LiCo7 intermetallic [Im-3m], double counting: fixed, kelvin: 600 by PBEsol+DMFT at 600 K with a fixed double counting, paramagnetic -> charge gap of the paramagnetic DMFT solution 0.0 eV, DMFT mass enhancement 3.3, electronic specific heat coefficient γ per formula unit from dynamical mean-field theory 250.1 mJ/(mol K²), maximum persistent local magnetic moment along one axis in the paramagnetic state (DMFT) 1.1 Bohr magnetons, largest unscreened (instantaneous) local moment along one axis within DMFT 1.68 Bohr magnetons
Co5Ni intermetallic [P-3m1], double counting: fixed, kelvin: 600 by PBEsol+DMFT at 600 K with a fixed double counting, paramagnetic -> charge gap of the paramagnetic DMFT solution 0.0 eV, DMFT mass enhancement 3.5, electronic specific heat coefficient γ per formula unit from dynamical mean-field theory 272.4 mJ/(mol K²), maximum persistent local magnetic moment along one axis in the paramagnetic state (DMFT) 1.2 Bohr magnetons, largest unscreened (instantaneous) local moment along one axis within DMFT 1.74 Bohr magnetons
VCrAs2 (vanadium chromium arsenide) [Pmn21], double counting: fixed, kelvin: 600 by PBEsol+DMFT at 600 K with a fixed double counting, paramagnetic -> charge gap of the paramagnetic DMFT solution 0.0 eV, DMFT mass enhancement 1.6, electronic specific heat coefficient γ per formula unit from dynamical mean-field theory 12.0 mJ/(mol K²), maximum persistent local magnetic moment along one axis in the paramagnetic state (DMFT) 0.7 Bohr magnetons, largest unscreened (instantaneous) local moment along one axis within DMFT 2.14 Bohr magnetons
hexagonal NiSe [P63/mmc], double counting: fixed, kelvin: 600 by PBEsol+DMFT at 600 K with a fixed double counting, paramagnetic -> charge gap of the paramagnetic DMFT solution 0.0 eV, DMFT mass enhancement 1.5, electronic specific heat coefficient γ per formula unit from dynamical mean-field theory 5.0 mJ/(mol K²), maximum persistent local magnetic moment along one axis in the paramagnetic state (DMFT) 0.2 Bohr magnetons, largest unscreened (instantaneous) local moment along one axis within DMFT 1.07 Bohr magnetons
SrLaNi4Pt6 intermetallic [P6/mmm], double counting: fixed, kelvin: 600 by PBEsol+DMFT at 600 K with a fixed double counting, paramagnetic -> charge gap of the paramagnetic DMFT solution 0.0 eV, DMFT mass enhancement 1.4, electronic specific heat coefficient γ per formula unit from dynamical mean-field theory 34.4 mJ/(mol K²), maximum persistent local magnetic moment along one axis in the paramagnetic state (DMFT) 0.2 Bohr magnetons, largest unscreened (instantaneous) local moment along one axis within DMFT 1.04 Bohr magnetons
Ag2S6SeV3 [P-62m] by PBEsol+DMFT at 600 K with a fixed double counting, paramagnetic -> charge gap of the paramagnetic DMFT solution 0.0 eV, DMFT mass enhancement 1.4, electronic specific heat coefficient γ per formula unit from dynamical mean-field theory 18.2 mJ/(mol K²), largest unscreened (instantaneous) local moment along one axis within DMFT 1.83 Bohr magnetons, maximum persistent local magnetic moment along one axis in the paramagnetic state (DMFT) 0.3 Bohr magnetons
Sr3MnN3 (strontium manganese nitride) [P63/m], double counting: following, kelvin: 600 by PBEsol+DMFT at 600 K, paramagnetic -> charge gap of the paramagnetic DMFT solution 0.0 eV, DMFT mass enhancement 3.2, electronic specific heat coefficient γ per formula unit from dynamical mean-field theory 47.6 mJ/(mol K²), local magnetic moment at long times in dynamical mean-field theory 1.8 Bohr magnetons, DMFT instantaneous local magnetic moment 2.32 Bohr magnetons
C14 Co2Mg [P63/mmc], double counting: fixed, kelvin: 600 by PBEsol+DMFT at 600 K with a fixed double counting, paramagnetic -> charge gap of the paramagnetic DMFT solution 0.0 eV, DMFT mass enhancement 1.9, electronic specific heat coefficient γ per formula unit from dynamical mean-field theory 26.7 mJ/(mol K²), maximum persistent local magnetic moment along one axis in the paramagnetic state (DMFT) 0.6 Bohr magnetons, largest unscreened (instantaneous) local moment along one axis within DMFT 1.50 Bohr magnetons
ThCo2Ni3 intermetallic [P6/mmm], double counting: fixed, kelvin: 600 by PBEsol+DMFT at 600 K with a fixed double counting, paramagnetic -> charge gap of the paramagnetic DMFT solution 0.0 eV, DMFT mass enhancement 1.8, electronic specific heat coefficient γ per formula unit from dynamical mean-field theory 59.5 mJ/(mol K²), maximum persistent local magnetic moment along one axis in the paramagnetic state (DMFT) 0.6 Bohr magnetons, largest unscreened (instantaneous) local moment along one axis within DMFT 1.52 Bohr magnetons
LiNi2Si (lithium nickel silicide) [Fm-3m] by PBEsol+DMFT at 600 K with a fixed double counting, paramagnetic -> charge gap of the paramagnetic DMFT solution 0.0 eV, DMFT mass enhancement 1.3, electronic specific heat coefficient γ per formula unit from dynamical mean-field theory 6.0 mJ/(mol K²), largest unscreened (instantaneous) local moment along one axis within DMFT 0.95 Bohr magnetons, maximum persistent local magnetic moment along one axis in the paramagnetic state (DMFT) 0.1 Bohr magnetons
AgCoF3 (silver cobalt fluoride) [R-3c], double counting: following, kelvin: 600 by PBEsol+DMFT at 600 K, paramagnetic -> charge gap of the paramagnetic DMFT solution 2.6 eV, maximum persistent local magnetic moment along one axis in the paramagnetic state (DMFT) 2.9 Bohr magnetons, largest unscreened (instantaneous) local moment along one axis within DMFT 2.94 Bohr magnetons
LuNi4Sn intermetallic [F-43m] by PBEsol+DMFT at 600 K with a fixed double counting, paramagnetic -> charge gap of the paramagnetic DMFT solution 0.0 eV, DMFT mass enhancement 1.4, electronic specific heat coefficient γ per formula unit from dynamical mean-field theory 14.0 mJ/(mol K²), largest unscreened (instantaneous) local moment along one axis within DMFT 1.01 Bohr magnetons, maximum persistent local magnetic moment along one axis in the paramagnetic state (DMFT) 0.1 Bohr magnetons
FeTiCl4 [C2/m], double counting: fixed, kelvin: 600 by PBEsol+DMFT at 600 K with a fixed double counting, paramagnetic -> charge gap of the paramagnetic DMFT solution 1.3 eV, maximum persistent local magnetic moment along one axis in the paramagnetic state (DMFT) 3.7 Bohr magnetons, largest unscreened (instantaneous) local moment along one axis within DMFT 3.77 Bohr magnetons
pentlandite-type Co9Se8 by PBEsol+DMFT at 600 K with a fixed double counting, paramagnetic -> charge gap of the paramagnetic DMFT solution 0.0 eV, DMFT mass enhancement 1.6, electronic specific heat coefficient γ per formula unit from dynamical mean-field theory 34.6 mJ/(mol K²), largest unscreened (instantaneous) local moment along one axis within DMFT 1.51 Bohr magnetons, maximum persistent local magnetic moment along one axis in the paramagnetic state (DMFT) 0.3 Bohr magnetons
Y2Co15Zn2 intermetallic [R-3m], double counting: fixed, kelvin: 600 by PBEsol+DMFT at 600 K with a fixed double counting, paramagnetic -> charge gap of the paramagnetic DMFT solution 0.0 eV, DMFT mass enhancement 2.2, electronic specific heat coefficient γ per formula unit from dynamical mean-field theory 285.6 mJ/(mol K²), maximum persistent local magnetic moment along one axis in the paramagnetic state (DMFT) 0.7 Bohr magnetons, largest unscreened (instantaneous) local moment along one axis within DMFT 1.58 Bohr magnetons
Ba2VO4 (barium vanadium oxide) [I4/mmm], double counting: following, kelvin: 600 by PBEsol+DMFT at 600 K, paramagnetic -> charge gap of the paramagnetic DMFT solution 0.3 eV, maximum persistent local magnetic moment along one axis in the paramagnetic state (DMFT) 1.0 Bohr magnetons, largest unscreened (instantaneous) local moment along one axis within DMFT 1.56 Bohr magnetons